SevenNet-l3i5 (machine-learned potential) predicts that PdCo$_{5}$ (space group P-6m2) (remark: without LO-TO splitting) has a maximum zone-center phonon frequency (no LO-TO splitting) of 309 cm-1.
DFT (PBE) predicts that Sn$_{4}$SSe$_{7}$ (space group Pm) (same cell size and shape as W$_{4}$SSe$_{7}$) has a near-Fermi-level density of states (DOS, window half-width ≈ 0.4 eV) of 0.474 states/eV per atom.
DFT (r2SCAN) gives Ba$_{2}$TiNbO$_{6}$ (space group P4/mmm) (same cell size and shape as Sr$_{2}$TiNbO$_{6}$) a near-Fermi-level density of states (DOS, window half-width ≈ 0.2 eV) of 0.199 states/eV per atom.
DFT (r2SCAN) predicts that hexagonal CdTe has a C13 of 26.73 GPa, a C33 of 70.69 GPa, a C44 of 11.87 GPa, a Poisson's ratio ν$_{H}$ in the Hill approximation of 0.344, a v$_{L}$ (polycrystal) of 3.228 km/s and a polycrystalline transverse sound velocity of 1.573 km/s. In the lab, CdTe (F-43m) shows a longitudinal speed of sound of 3.08 km/s. In the lab, CdTe (zincblende, F-43m) shows a Poisson's ratio of 0.41 and a transverse speed of sound of 1.7 km/s (300 K).
PET-OMAD-S (machine-learned potential) predicts that Hg$_{2}$Zn$_{2}$S$_{3}$Se (space group P3m1) has a VRH shear modulus G of 20.99 GPa, a Young's modulus E in the Hill approximation of 56.51 GPa, a C11 of 82.78 GPa, a C12 of 45.85 GPa, a C13 of 45.26 GPa and a C33 of 120.0 GPa.
DFT (LDA) gives Ga$_{2}$PAs (space group Pmn2$_{1}$) (+2% equibiaxial strain in (001)) an atomic volume of 21.4 Å³/atom.
rev-vdW-DF2 predicts that SnGeS2 (space group P4/nmm) has a frequency of the lowest Γ-point optical mode (negative values denote imaginary frequencies) of -56.96 cm-1.
PBE+D3(BJ) gives HfSn$_{3}$S$_{7}$Se (space group P3m1) an atomic volume of 22.7 Å³/atom.
DFT (LDA) gives 4H-ZnS (+1% equibiaxial strain in (0001)) an electron effective mass m* of 0.17 m0. In experiments on unstrained ZnS (phase not stated), the electron mass is 0.28 m_e (at Γ).
DFT (PBE) predicts that Sn3Ge3N8 (space group R3) has a formation energy of 0.28 eV per atom.
DFT (PBE) predicts that Sn6Pb5Si (space group P1) has an atomic volume of 38.1 Å³/atom.
DFT (PBE) gives ScTa$_{3}$Fe$_{8}$ (space group P3m1) (non-spin-polarized) an atomic volume of 12.8 Å³/atom.